Simulation summary

r²SCAN predicts that a neutral Sb-on-Pd antisite (11-fold site) in BaPd6Sb4 (P-6m2) (33-atom cell, from the pure elements) has a defect formation enthalpy ΔH$_{f}$ of 1.7 eV.
GGA-PBEsol predicts that a neutral interstitial Ar atom in CdI$_{3}$ (C2, monoclinic) (32-atom host supercell, Cd-rich regime) has a defect formation enthalpy ΔH$_{f}$ of 0.4 eV.
GGA-PBEsol gives a neutral Cr-site vacancy in inverse trirutile Cr$_{2}$WO$_{6}$ (pure-element reservoirs, 36-atom supercell) (remark: not the ground state) a defect formation enthalpy ΔH$_{f}$ of 3.6 eV.
SCAN gives a neutral Zr vacancy in ZrFe2Si (Fm-3m) (32-atom cell, from the pure elements) (remark: doubtful: it includes the strain energy of another functional's geometry) a defect formation enthalpy ΔH$_{f}$ of 3.7 eV.
r²SCAN gives neutral antisite Mn on the Co sublattice in MnCoB$_{2}$ (Pmc2$_{1}$, orthorhombic) (pure-element reservoirs, 32-atom supercell) a defect formation enthalpy ΔH$_{f}$ of -0.6 eV.
BEEF-vdW gives a neutral S-site vacancy in V$_{4}$AuC$_{2}$S (P$\bar{6}$m2, hexagonal) (pure-element reservoirs, 32-atom supercell) a defect formation enthalpy ΔH$_{f}$ of 2.0 eV.
r²SCAN gives a neutral Ca-site vacancy in SrCaAuAl (Amm2, orthorhombic) (pure-element reservoirs, 24-atom supercell) a defect formation enthalpy ΔH$_{f}$ of 1.8 eV.
TM gives a neutral N-site vacancy in Sc$_{2}$NS (P6$_{3}$/mmc, hexagonal) (pure-element reservoirs, 32-atom supercell) (remark: doubtful: it includes the strain energy of another functional's geometry) a defect formation enthalpy ΔH$_{f}$ of 4.5 eV.
GGA-PBEsol gives a neutral Pt-site vacancy in SrPtO$_{3}$ (Cmcm, orthorhombic) (pure-element reservoirs, 30-atom supercell) (remark: doubtful) a defect formation enthalpy ΔH$_{f}$ of 3.8 eV.
r²SCAN predicts that a neutral Cu-on-Zr antisite in Zr3NiCu2Al3 (P31m) (27-atom cell, from the pure elements) has a defect formation enthalpy ΔH$_{f}$ of 2.4 eV.
r²SCAN predicts that a neutral interstitial O atom in Ge$_{2}$Si$_{5}$C (Amm2, orthorhombic) (pure-element reservoirs, 32-atom supercell) has a defect formation enthalpy ΔH$_{f}$ of -3.3 eV.
r²SCAN gives a neutral Mo vacancy (site 2 of 3) in Nb6Mo5Co (C2/m) (24-atom cell, from the pure elements) a defect formation enthalpy ΔH$_{f}$ of 3.0 eV.
HSE gives a neutral Se vacancy (site 3 of 3) in Sc6BSe5 (C2/m) (36-atom cell, from the pure elements) (remark: doubtful: it includes the strain energy of another functional's geometry) a defect formation enthalpy ΔH$_{f}$ of 4.3 eV.
r²SCAN gives neutral antisite Ga on the P sublattice (site 1 of 3) in InGa$_{6}$P$_{3}$Sb$_{4}$ (Cm, monoclinic) (pure-element reservoirs, 42-atom supercell) a defect formation enthalpy ΔH$_{f}$ of 1.4 eV.
r²SCAN predicts that a neutral La-site vacancy (next to 2 As and 4 Se) in La$_{8}$As$_{3}$Se$_{5}$ (R$\bar{3}$m, rhombohedral) (pure-element reservoirs, 32-atom supercell) (remark: doubtful) has a defect formation enthalpy ΔH$_{f}$ of 2.8 eV.
GGA-PBEsol gives a neutral Be-site vacancy (site 3 of 3) in Be$_{3}$Nb (R$\bar{3}$m, rhombohedral) (48-atom host supercell, Nb-rich regime) a defect formation enthalpy ΔH$_{f}$ of 2.4 eV.
r²SCAN predicts that a neutral Te-site vacancy (next to 2 Cd, 2 Pb and 2 Sn) in Pb$_{3}$CdSn$_{2}$Te$_{6}$ (Pm, monoclinic) (pure-element reservoirs, 24-atom supercell) has a defect formation enthalpy ΔH$_{f}$ of 2.3 eV.
PET-OMat-S (machine-learned potential) predicts that a neutral Si-site vacancy (3-fold site) in Ge$_{2}$Si$_{3}$C$_{3}$ (Amm2, orthorhombic) (pure-element reservoirs, 32-atom supercell) has a defect formation enthalpy ΔH$_{f}$ of -0.3 eV.
GGA-PBEsol predicts that a neutral Rh vacancy in Li2RhGa (F-43m) (32-atom cell, from the pure elements) has a defect formation enthalpy ΔH$_{f}$ of 1.2 eV.
SOGGA11 gives a neutral Ca-site vacancy in Ca$_{2}$Cu$_{4}$Zn$_{3}$Al (P$\bar{4}$m2, tetragonal) (pure-element reservoirs, 30-atom supercell) (remark: doubtful: it includes the strain energy of another functional's geometry) a defect formation enthalpy ΔH$_{f}$ of 2.7 eV.
PET-OMAD-S (machine-learned potential) predicts that a neutral Te-site vacancy (site 3 of 7) in Mg$_{2}$CdHg$_{4}$Te$_{7}$ (R3m, rhombohedral) (pure-element reservoirs, 42-atom supercell) has a defect formation enthalpy ΔH$_{f}$ of 1.3 eV.
MS0 predicts that a neutral Al vacancy (8-fold site) in RhAl3 (P42/mnm) (32-atom cell, Rh-rich) (remark: doubtful: it includes the strain energy of another functional's geometry) has a defect formation enthalpy ΔH$_{f}$ of 1.3 eV.
LDA predicts that a neutral Al vacancy in a sheet of CuAlTe2 (36-atom cell, from the pure elements) (remark: doubtful: it includes the strain energy of another functional's geometry) has a defect formation enthalpy ΔH$_{f}$ of 2.0 eV.
PET-OMat-S (machine-learned potential) predicts that a neutral Rh-site vacancy in TiRh$_{4}$Al$_{3}$ (P4/mmm, tetragonal) (pure-element reservoirs, 32-atom supercell) has a defect formation enthalpy ΔH$_{f}$ of 2.2 eV.